Q: What does r2SCAN molecular dynamics give for the recoil ejection of Mo from the surface of initially adsorbate-free Mo(110) slab with H added at an areal density of 10.7 nm⁻² (one trajectory following a 8.651 eV push of Mo directly away from the surface along its normal, 10 Mo-Mo and 3 Mo-H bonds holding it, 1.06 Å beneath the uppermost atom, 0.84 nm² cell at 0 K)?
A: The gain in potential energy (at 134.95 fs) is 7.44 eV, the gain in potential energy (at 176.72 fs) is 7.65 eV and the gain in potential energy (at 229.45 fs) is 7.74 eV.

Q: What does PBEsol (partly with r2SCAN force constants) + T-matrix and Boltzmann transport give for the cobalt interstitial (Co$_\text{i}$) in α-Al$_2$O$_3$ (charge state +1, 2 unpaired electrons, free-carrier scattering neglected, directionally averaged) (remark: the same calculation in r2SCAN missed its lab check on dopants that give free carriers; the defect's scattering is probably a little low; leaves out scattering by the defect's spin or reorientation)?
A: The threshold defect concentration (lowering the lattice thermal conductivity at 300 K by 10%) is 3.1e+19 cm⁻³ and the threshold defect concentration (lowering the lattice thermal conductivity at 300 K by 50%) is 5.2e+20 cm⁻³.

Q: What does TASK on r2SCAN geometries give for heavily magnesium-doped germanium (Fd-3m, 3.12% of sites substituted, 1.4×10²¹ cm⁻³) (periodically doped with neutral impurities, r2SCAN cell parameters from before doping, excluding SOC, CB edge read at the L point) (remark: not checked against measurements)?
A: The shift on doping of the lowest level into which the valence band edge splits is -0.950 eV, the spectral weight of the lowest level into which the valence band edge splits is 14 %, the shift on doping of the second-lowest level into which the valence band edge splits is 0.352 eV and the spectral weight of the second-lowest level into which the valence band edge splits is 83 %.

Task: estimate the LAK on r2SCAN geometries result for an O atom (bonded to 1 In, 1 Ga and 1 Zn; 2.88 Å from the defect) at an O vacancy (charge 0; the missing O was bonded to 1 Ga and 2 Zn; nearest metals Zn at 1.6 Å, Ga at 1.6 Å, Zn at 2.1 Å, Zn at 3.3 Å and Ga at 3.3 Å) in amorphous multicomponent oxide with In, Ga and Zn cations in a mole ratio of 1:1:2 (remark: such values missed their lab check; a learned potential made the glass; includes a lasting rearrangement of the glass).
Answer: quadrupole coupling C_Q of ¹⁷O 3.89 MHz

Task: estimate the rev-vdW-DF2 result for iPr-dad adsorbed on Ni/Si-terminated NiSi(010) (axes b < a < c) (iPr-dad: 1,4-diisopropyl-1,4-diazabutadiene) (remark: this method missed its lab check).
Answer: adsorption energy (negative if bound) -3.28 eV and formation energy (against CH4(g), NH3(g) and H2(g)) 5.02 eV

Task: estimate the PBEsol ΔSCF on r2SCAN+rVV10 geometries result for a C atom (bonded to H, O and 2 C; one of 4 alike) of intact adsorbed Hf(OiPr)4 on ($\bar{1}$11)-oriented monoclinic HfO$_2$ after surface hydroxylation (2.3 × 10¹⁴ terminal and 2.3 × 10¹⁴ bridging OH groups/cm²) (surface coverage 0.57 nm⁻²) (remark: not checked against measurements).
Answer: core-level C 1s binding-energy shift (relative to C bonded to H, O and 2 C in gaseous Hf(OiPr)4) -0.36 eV

Q: What does LAK on r2SCAN+rVV10 geometries give for 2H-WSe2 (P63/mmc) with Mo on 4.17% of the W sites (6.7×10²⁰ cm⁻³) (bulk layered crystal, periodic array of neutral dopants, at the undoped r2SCAN+rVV10 lattice, no spin-orbit coupling) (remark: not checked against measurements)?
A: The dopant scattering potential for electrons (rms matrix element times cell volume, between states 0.64 Å⁻¹ apart and 0.01 eV from the band edge) is 11 eV Å³.

Q: What does DFT-r2SCAN give for an O atom (bonded to 2 In and 1 Zn; 2.78 Å from the defect) at an O vacancy (charge 0; the missing O was bonded to 2 In and 1 Zn; nearest metals Zn at 1.6 Å, In at 1.7 Å, In at 1.8 Å, In at 3.3 Å and Zn at 3.6 Å) in non-crystalline In-Zn oxide of metal composition In:Zn = 1:2 (remark: not checked against measurements; a learned potential made the glass; with the core hole its sign may differ)?
A: The initial-state O 1s binding-energy shift (relative to its element's mean in the defect-free film) is 0.03 eV and the initial-state O 1s binding-energy shift (relative to the same atom without the defect) is 0.18 eV.

Q: What does DFT (LDA) give for ML NbOCl$_2$ (structure type: NbOI$_2$) (ε$_{halogen}$-bridged = +4%, other axis fixed, relaxed from a polar start) (remark: not checked against measurements)?
A: The 2D stress along the metal-oxygen chain axis (positive if tensile) is 0.26 N/m and the 2D stress along the halogen-bridged axis (positive if tensile) is 2.55 N/m.

Task: estimate the DD-PBE0 on HSE06 geometries result for a silicon–zirconium defect pair (Si$_\text{Al}$–Zr$_\text{Al}$) in wurtzite AlN [P6$_3$mc] (charge +1, spin 1/2, about C1 symmetry, nucleus: Zr with 5 N at 2.03 to 2.73 Å, part of the defect and with the most spin) (remark: hardly checked against measurements for such a metal; the orbital term is left out, and may be large; the isotropic part lacks core polarization).
Answer: axial ⁹¹Zr hyperfine coupling b (A∥ = a + 2b) 17.9 MHz

Q: What does RPBE//rev-vdW-DF2 give for the reaction Rh(C2H4)2(Cp)* → Rh(C2H4)2* + (Cp)* on Rh(211) precovered with 7.3 CO per nm² (A = 1.78 nm²) (remark: only an estimate, as no saddle converged)?
A: The energy of the transition state relative to the gas-phase reactant is 2.66 eV.

Q: What does DFT-HSE06 give for hafnium-site cobalt (Co$_\text{Hf}$) in HfZrO$_4$ [Pc] (polar orthorhombic phase, Hf and Zr in alternate (001) planes, charge 0, spin 5/2, about C1 symmetry, nucleus: Co with 6 O at 1.96 to 2.09 Å, part of the defect and with the most spin) (remark: a lower, rearranged state exists)?
A: The net spin on the atom (in its Voronoi cell) is 3.212 electrons, the net s spin on the atom (in its PAW sphere) is -0.003 electrons, the net p spin on the atom (in its PAW sphere) is 0.004 electrons and the net d spin on the atom (in its PAW sphere) is 3.172 electrons.

Q: What does PBEsol on rescaled r2SCAN geometries give for the boron interstitial (B$_\text{i}$) in hexagonal NbSi$_2$ [P6$_2$22] (lowest-energy site, B coordinated by 4 Si and 4 Nb, referenced to α-rhombohedral B) (remark: not checked against measurements)?
A: The solution energy (without zero-point energy) is 0.97 eV.

Task: estimate the RPBE//r2SCAN+rVV10 result for the reaction Sn* + 2 In(CH3)3(g) → [2 In in Sn's place, with 2 CH3 adsorbed]* + Sn(CH3)4(g) at a top Sn atom (originally bonded to 5 O) on bare r-SnO$_2$(110) (r = rutile) (cell area 1.29 nm²) (remark: not checked against measurements; a state may be metastable; sensitive to the slab's thickness).
Answer: reaction energy of the conversion -2.72 eV

Task: estimate the r2SCAN+rVV10 result for the reaction CH3* + H* → CH4(g) (recombinative desorption) at facing atoms of two dimer rows (Si-CH3 and Si-H) on 2×1-reconstructed Si(001) with all other surface sites terminated by H (simulation cell of area 2.36 nm²).
Answer: C-H distance at the transition state (a bond that the reaction forms) 1.38 Å, Si-C distance at the transition state (a bond that the reaction breaks) 2.60 Å, Si-H distance at the transition state (a bond that the reaction breaks) 1.78 Å and lower bound on the transition state's imaginary frequency 955 cm-1

Q: What does DFT (LDA) give for Mg/Ta co-substituted Pca2₁ ZrO$_2$ (Mg on 6.25% of cation sites, Ta on 12.5% of cation sites) (zero stress, single Zr$_{26}$Ta$_4$Mg$_2$O$_{64}$ SQS, single domain, axis 1 ∥ long axis, axis 3 ∥ P (fluorite reference)) (remark: not checked against measurements)?
A: The elastic constant C11 is 377 GPa, the elastic constant C22 is 380 GPa, the elastic constant C33 is 366 GPa, the elastic constant C23 is 126 GPa, the elastic constant C13 is 116 GPa and the elastic constant C12 is 153 GPa.

Q: What does RPBE//rev-vdW-DF2 give for SiI$_3$OCH$_3$* → SiI$_2$OCH$_3$* + I* on Si-terminated HfSi(210) (b < c < a) (remark: an adsorbate has partly split; it probably has a faster way to split)?
A: The activation barrier from the adsorbed reactant is 0.07 eV.

Task: estimate the harmonic transition-state theory on optB88-vdW//rev-vdW-DF2 result for the reaction AlH(CH$_3$)* → AlH* + CH$_3$* on Al/Cu-terminated η2-CuAl(001) (axes b < c < a) (remark: the same calculation in rev-vdW-DF2 missed its lab check on barriers; the barrier may be too low, as DFT didn't follow the whole path).
Answer: log10 of the forward rate constant in s⁻¹ (200 °C) 4.6, log10 of the forward rate constant in s⁻¹ (300 °C) 5.9, log10 of the forward rate constant in s⁻¹ (400 °C) 6.8 and log10 of the backward rate constant in s⁻¹ (300 °C, per site at unit coverages) 6.1

Task: estimate the LC-ωPBE-D3(BJ)/SMD//B3LYP-D4 result for the aqueous-phase reaction of HF with Si(OH)$_3$-Si(SiH$_3$)$_3$ (Si cluster model) that breaks the Si-Si bond (associative pathway, 3 additional explicit waters, etchant concentration 1 mol/L) (remark: this method missed its lab check).
Answer: Gibbs energy barrier at 25 °C (largest rise from the reactants or any minimum reached first) 70.6 kJ/mol and log10 of the Eyring rate per bond in s⁻¹ (25 °C, 1 mol/L of etchant) 0.4

Task: estimate the rev-vdW-DF2 result for CH3 adsorbed on Ir(111) precovered with 1.9 acac per nm² (1.61 nm² cell, acac: acetylacetonate) (remark: this method missed its lab check on clean surfaces; the clean surface's cell may differ in width).
Answer: change in adsorption energy from the clean surface (positive if weaker) 0.00 eV

Task: estimate the RPBE//r2SCAN+rVV10 result for the reaction Cl* + H* → HCl(g) (recombinative desorption) at two neighbouring rebonded atoms at a step's foot (Si-Cl and Ge-H) on otherwise H-covered Si(001)-(2×1) with SB steps (rebonded) (surface supercell of 4.73 nm²) (remark: not checked against measurements).
Answer: reaction energy (to the separated products) 2.39 eV

Task: estimate the DD-PBE0 on HSE06 geometries result for an arsenic–fluorine defect pair (As$_\text{N}$–F$_\text{i}$) in wurtzite GaN [P6$_3$mc] (charge 0, spin 1/2, about Cs symmetry, nucleus: Ga with 3 N at 1.93 to 1.94 Å and 1 As at 2.30 Å, 2.3 Å from the atom with the most spin, mean of 2 alike) (remark: this charge is never the stable one; the isotropic part lacks core polarization).
Answer: isotropic ⁶⁹Ga hyperfine coupling a -13.6 MHz and axial ⁶⁹Ga hyperfine coupling b (A∥ = a + 2b) 2.25 MHz

Q: What does ωB97X-D3(BJ) give for the gas-phase reaction Ru(C2H5)Cp(CO)2 + Si(OH)(OSiH3)3 → Ru(C2H5)(OH)(CO)2 + Si(OSiH3)3(cyclo[CHCHCHCHCH]) (second reactant: a molecular model of a lone silanol; surface modeled: silica)?
A: The reaction entropy at 298 K and 1 bar is -4.6 J/(mol K) and the zero-point contribution to the reaction enthalpy is -3.9 kJ/mol.

Q: What does ωB97M-V/SMD//B3LYP-D4 give for hydrolytic Ti–N bond cleavage with H$_3$O⁺ in acidic aqueous solution (oxidised titanium nitride surface modelled as a Ti(OH)$_3$-NHTi(OH)$_3$ cluster) (3 more waters included explicitly, 1 mol dm⁻³ etchant, proceeds by hydrolysis) (remark: this method missed its lab check; rough, as its top isn't a saddle; the metal has fewer neighbors than in many solids, so may react far more easily than its film; the metal may hold too few waters; ωB97M-V's barriers on metals are below measured ones; forms with a further bridge, which can be much lower, were left out)?
A: The gas-phase electronic part of the Gibbs energy barrier at 25 °C is 33.9 kJ/mol, the continuum solvation part of the Gibbs energy barrier at 25 °C is 6.3 kJ/mol, the zero-point part of the Gibbs energy barrier at 25 °C is -9.0 kJ/mol, the thermal enthalpy part of the Gibbs energy barrier at 25 °C is 0.1 kJ/mol and the entropic (-TΔS) part of the Gibbs energy barrier at 25 °C is -1.1 kJ/mol.

Q: What does DFT-HSE06 give for an iron–nitrogen defect pair (Fe$_\text{Ga}$–N$_\text{O}$) in beta-Ga$_2$O$_3$ [C2/m] (charge +1, spin 5/2, on the Ga site with 6 O at a mean 2.00 Å and the O site with 3 Ga at a mean 1.87 Å, about Cs symmetry, nucleus: Ga with 4 O at 1.83 to 1.86 Å, 3.34 Å from the atom with the most spin, mean of 2 alike) (remark: the isotropic part lacks core polarization)?
A: The isotropic ⁶⁹Ga hyperfine coupling a is 6.18 MHz and the axial ⁶⁹Ga hyperfine coupling b (A∥ = a + 2b) is 0.80 MHz.

Task: estimate the DFT-r2SCAN result for N_O defect near the interface between amorphous Al$_2$O$_3$ and the amorphous InGa$_3$Zn$_2$O$_8$ beneath it (z = 2.5 Å into amorphous InGa$_3$Zn$_2$O$_8$, with z = 0 at interface 1) (remark: one site in one model; the glass itself may hold the carrier; includes a wider rearrangement of the stack; an unsure charge correction; the same calculation in HSE06 missed its lab check).
Answer: transition level above valence band of amorphous InGa3Zn2O8 (+5/-1) 1.27 eV

Task: estimate the optB88-vdW//rev-vdW-DF2 result for the Si$_2$Cl$_6$* → SiCl$_2$SiCl$_3$* + Cl* step on a CoSi(100) slab with Co/Si termination and 2.6 acac per nm² already adsorbed (1.56 nm² cell, acac: acetylacetonate) (remark: the same calculation in rev-vdW-DF2 missed its lab check on clean surfaces' barriers; getting through the layer probably has a higher barrier).
Answer: activation barrier from the adsorbed reactant 0.68 eV and energy of the transition state relative to the gas-phase reactant -0.08 eV

Task: estimate the CCSD(T) with a fixed core hole on r2SCAN+rVV10 geometries result for a Cl atom (bonded to B; one of 3 alike) of gaseous boron trichloride (BCl3) (isolated molecule).
Answer: core-level Cl 2p3/2 binding-energy shift (relative to Cl bonded to H in gaseous HCl) -0.43 eV

Q: What does r2SCAN+rVV10 give for a 6-layer stack of WSe2 in AbA BcB AbA CaC AbA BcB stacking (sites lettered from the bottom, anions in capitals) (remark: not checked against measurements)?
A: The share of the valence band maximum on layer 6 from the bottom is 2 %, the conduction band minimum relative to the vacuum above (at 0.56 of the way from Γ to K) is -3.881 eV, the share of the conduction band minimum on layer 1 from the bottom is 3 %, the share of the conduction band minimum on layer 2 from the bottom is 9 %, the share of the conduction band minimum on layer 3 from the bottom is 25 % and the share of the conduction band minimum on layer 4 from the bottom is 38 %.

Task: estimate the HISS result for oxygen-site fluorine (F$_\text{O}$) in orthorhombic Si$_2$N$_2$O [Cmc2$_1$] (μ$_{tot}$(q = 0) = 1 μB, μ$_{tot}$(q = -1) = 0 μB, q = -1 in a metastable atomic configuration) (remark: one charge is never the lowest (negative U)).
Answer: mass-weighted displacement ΔQ between the charge states (0/-1) 2.56 amu^½ Å and largest displacement of an atom between the charge states (0/-1) 0.41 Å

Task: estimate the harmonic transition-state theory on optB88-vdW//rev-vdW-DF2 result for the reaction Ti(CH3)Cl3* → Ti(CH3)Cl2* + Cl* on Si-terminated C54-TiSi2(111) precovered with 17.6 Ti per nm² (1.36 nm² cell) (remark: the same calculation in rev-vdW-DF2 missed its lab check on clean surfaces' barriers; the program warned about an electronic state; may be too fast, as any rise to the separated fragments isn't counted).
Answer: log10 of the reaction probability per collision from the gas (300 °C) 0.0

Task: estimate the PBEsol on HSE06 geometries result for a hafnium–fluorine defect pair (Hf$_\text{In}$–F$_\text{i}$) in bixbyite In$_2$O$_3$ (charge +1, spin 1/2, on the In site with 6 O at a mean 2.19 Å, about C1 symmetry, nucleus: F with 1 Hf at 2.07 Å, 1 In at 2.17 Å and 1 O at 2.23 Å, part of the defect, 2.23 Å from the atom with the most spin) (remark: a lower, rearranged state exists).
Answer: net spin on the atom (in its Voronoi cell) 0.088 electrons